amorphous oxide of Ga and Zn in the atomic ratio 2:1, O atom (bonded to 1 Ga and 2 Zn; 2.73 Å from the defect) at an O vacancy with two H 3.4 and 5.8 Å away (charge +2; as one H on metal and a hydroxyl; the missing O was bonded to 2 Ga and 1 Zn; the metals nearest to the vacant site are Ga at 1.7 Å, Ga at 2.0 Å, Zn at 2.2 Å, Ga at 3.3 Å and Zn at 3.4 Å)
functional: r2SCAN meta-GGA
remark: not checked against measurements; a learned potential made the glass; includes a lasting rearrangement of the glass; without the cell's charged background, about 0.2 eV higher per unit of positive charge; with the core hole its sign may differ
initial-state ΔBE(O 1s) vs. the O mean in the defect-free film: -0.25 eV
initial-state oxygen 1s core-electron binding energy minus that of the same atom without the defect: 0.18 eV

amorphous Ga-Zn oxide (Ga:Zn = 5:1), O atom (bonded to 3 Ga; 3.49 Å from the defect) at interstitial H (charge -1; as a hydroxyl; nearest metals Ga at 2.3 Å, Ga at 2.4 Å, Ga at 2.4 Å, Zn at 2.7 Å and Ga at 3.1 Å)
functional: r2SCAN meta-GGA
remark: not checked against measurements; a learned potential made the glass; metals trap two of the electrons; includes a lasting rearrangement of the glass; without the cell's charged background, about 0.2 eV higher per unit of positive charge; with the core hole its sign may differ
initial-state ΔBE(O 1s) vs. the O mean in the defect-free film: 0.71 eV
initial-state oxygen 1s core-electron binding energy minus that of the same atom without the defect: -0.37 eV

amorphous oxide of In and Ga in the atomic ratio 2:1, O atom (bonded to 2 In and 2 Ga; 3.36 Å from the defect) at an O vacancy holding one H (charge +1; as H on metal; the missing O was bonded to 1 In and 2 Ga; nearest metals In at 1.6 Å, Ga at 1.9 Å, Ga at 3.2 Å, In at 3.2 Å and Ga at 3.3 Å)
functional: r2SCAN meta-GGA
remark: not checked against measurements; a learned potential made the glass; includes a lasting rearrangement of the glass; without the cell's charged background, about 0.2 eV higher per unit of positive charge; with the core hole its sign may differ
initial-state ΔBE(O 1s) vs. the O mean in the defect-free film: 0.39 eV
initial-state oxygen 1s core-electron binding energy minus that of the same atom without the defect: 0.31 eV

amorphous In-Ga oxide (In:Ga = 1:5), O atom (bonded to 3 Ga; 3.27 Å from the defect) at interstitial H (charge +1; as a hydroxyl; nearest metals Ga at 2.4 Å, Ga at 2.5 Å, Ga at 2.7 Å, Ga at 2.7 Å and In at 3.5 Å)
functional: r2SCAN meta-GGA
remark: not checked against measurements; a learned potential made the glass; includes a lasting rearrangement of the glass; without the cell's charged background, about 0.2 eV higher per unit of positive charge; with the core hole its sign may differ
initial-state ΔBE(O 1s) vs. the O mean in the defect-free film: 0.04 eV
initial-state oxygen 1s core-electron binding energy minus that of the same atom without the defect: -0.07 eV